First-principles data

We ran r2SCAN on HfTiGe (P-62m) and found that its number of electrons in occupied 5d states per Hf atom is 3.2, its normalized first moment of the occupied Hf 5d projected density of states about EF is -1.79 eV, its number of electrons in occupied 3d states per Ti atom is 2.9, its normalized first moment of the occupied Ti 3d projected density of states about EF is -1.37 eV, its number of electrons in occupied 4s states per Ge atom is 1.3 and its normalized first moment of the occupied Ge 4s projected density of states about EF is -9.15 eV.
When AgAlTeS (I2₁2₁2₁) is calculated with r²SCAN+rVV10, the number of electrons in occupied 4d states per Ag atom is 9.9, the centroid of the occupied Ag 4d PDOS (E_VBM = 0) is -3.46 eV, the number of electrons in occupied 3p states per Al atom is 1.7, the number of electrons in occupied 5s states per Te atom is 1.7, the centroid of the occupied Te 5s PDOS (E_VBM = 0) is -11.15 eV and the number of electrons in occupied 5p states per Te atom is 4.6.
When Pd₃Ag₂ (R-3m) is calculated with r2SCAN, the number of electrons in occupied 4d states per Pd atom is 9.3, the normalized first moment of the occupied Pd 4d projected density of states about EF is -2.32 eV, the number of electrons in occupied 4d states per Ag atom is 9.9 and the normalized first moment of the occupied Ag 4d projected density of states about EF is -4.65 eV.
When LaNiRh2Ga4 (R-3m) is calculated with r2SCAN, the number of electrons in occupied 5d states per La atom is 2.1, the normalized first moment of the occupied La 5d projected density of states about EF is -2.02 eV, the number of electrons in occupied 4f states per La atom is 0.1, the normalized first moment of the occupied La 4f projected density of states about EF is -1.38 eV, the number of electrons in occupied 3d states per Ni atom is 8.9 and the normalized first moment of the occupied Ni 3d projected density of states about EF is -2.12 eV.
We ran r2SCAN on SrAg₂RuF₈ (P2/m) and found that its number of electrons in occupied 4d states per Ag atom is 9.9, its centroid of the occupied Ag 4d PDOS (E_VBM = 0) is -1.20 eV, its number of electrons in occupied 4d states per Ru atom is 5.6, its centroid of the occupied Ru 4d PDOS (E_VBM = 0) is -3.72 eV, its number of electrons in occupied 2p states per F atom is 5.6 and its centroid of the occupied F 2p PDOS (E_VBM = 0) is -4.46 eV.
When Zr₄CoPd (P4/mcc) is calculated with r2SCAN, the number of electrons in occupied 4d states per Zr atom is 3.1, the normalized first moment of the occupied Zr 4d projected density of states about EF is -1.59 eV, the number of electrons in occupied 3d states per Co atom is 7.9, the normalized first moment of the occupied Co 3d projected density of states about EF is -2.02 eV, the number of electrons in occupied 4d states per Pd atom is 9.2 and the normalized first moment of the occupied Pd 4d projected density of states about EF is -3.94 eV.
We ran r²SCAN+rVV10 on C₁₆H₂₄CdN₈O₈ (P-1) and found that its number of electrons in occupied 2p states per N atom is 3.7, its centroid of the occupied N 2p PDOS (E_VBM = 0) is -5.52 eV, its number of electrons in occupied 1s states per H atom is 0.5 and its centroid of the occupied H 1s PDOS (E_VBM = 0) is -7.18 eV.
We ran r2SCAN on ScRuSn (I4/mmm) and found that its number of electrons in occupied 3d states per Sc atom is 1.7, its normalized first moment of the occupied Sc 3d projected density of states about EF is -2.03 eV, its number of electrons in occupied 4d states per Ru atom is 7.5, its normalized first moment of the occupied Ru 4d projected density of states about EF is -2.18 eV, its number of electrons in occupied 5s states per Sn atom is 1.4 and its normalized first moment of the occupied Sn 5s projected density of states about EF is -7.59 eV.
When Cu₃TiCl₂F₆ (P-1) is calculated with r²SCAN+U, the number of electrons in occupied 3d states per Cu atom is 9.6, the centroid of the occupied Cu 3d PDOS (E_VBM = 0) is -2.73 eV, the number of electrons in occupied 3d states per Ti atom is 1.7, the centroid of the occupied Ti 3d PDOS (E_VBM = 0) is -6.26 eV, the number of electrons in occupied 3p states per Cl atom is 5.5 and the centroid of the occupied Cl 3p PDOS (E_VBM = 0) is -3.47 eV.
We ran r2SCAN on SrPt2Cu3 (P6/mmm) and found that its number of electrons in occupied 5d states per Pt atom is 9.4, its normalized first moment of the occupied Pt 5d projected density of states about EF is -2.74 eV, its number of electrons in occupied 3d states per Cu atom is 9.8 and its normalized first moment of the occupied Cu 3d projected density of states about EF is -2.56 eV.
We ran r2SCAN on MgIn₂Sn₂ (P4/mbm) and found that its number of electrons in occupied 5p states per Sn atom is 2.8 and its normalized first moment of the occupied Sn 5p projected density of states about EF is -3.04 eV.
When Rb₃InPu₃S₈ (R-3m) is calculated with r²SCAN+rVV10, the number of electrons in occupied 5f states per Pu atom is 5.2, the normalized first moment of the occupied Pu 5f projected density of states about EF is -1.32 eV, the number of electrons in occupied 3p states per S atom is 4.7 and the normalized first moment of the occupied S 3p projected density of states about EF is -2.79 eV.